When L12 Fe3Ni [Pm-3m] is calculated with DFT (PBE), the formation energy is 0.05 eV/atom.